First-principles data

| Compound | System | Theory | Remark | Overall reaction energy per atom removed [eV] |
|---|---|---|---|---|
| fluorinated monoclinic HfO2(-111), with 18.3 F per nm² | reaction Hf* + 4 F* + 3 CH3COOH(g) → Hf vacancy + HfF(CH3COO)3(g) + 3 HF(g) at a top Hf atom (originally bonded to 6 F; already out on the surface, 6.3 Å from its lattice site), in a rebuilt form of the surface, 1.31 nm² cell | HSE06-D3(BJ)//r2SCAN+rVV10 | r2SCAN+rVV10 missed its lab check on which materials etch; the last uptake includes an O atom's return to its site; the surface has many rebuilt forms, and lower ones may exist; the surface is metastable, as it has a lower form | 2.63 |
| GaF3(01-12) (5-fold-coordinated site) | reaction Ga* + 3 F* + 2 N2H4(g) → Ga vacancy + GaF3(N2H4)2(g) at a top Ga atom (originally bonded to 5 F), 2.01 nm² cell | rev-vdW-DF2//r2SCAN+rVV10 | not checked against measurements | 1.17 |
| fluorinated α-Al2O3(0001) with 10.2 F/nm² | reaction Al* + 3 F* + 3 Hacnac(g) → Al vacancy + Al(acnac)3(g) + 3 HF(g) (acnac = 4-iminopent-2-en-2-olate) at a top Al atom (originally bonded to 3 F and 3 O), in a rebuilt form of the surface, 1.37 nm² cell | HSE06-D3(BJ)//r2SCAN+rVV10 | r2SCAN+rVV10 missed its lab check on which materials etch; the surface has many rebuilt forms, and lower ones may exist | 4.11 |
| HfF4 (-111) | reaction Hf* + 4 F* + 3 Al(CH3)3(g) → Hf vacancy + HfF(CH3)3(g) + 3 AlF(CH3)2(g) at a top Hf atom (originally bonded to 6 F), 1.78 nm² cell | r2SCAN+rVV10 | this method missed its lab check on which materials etch | 3.69 |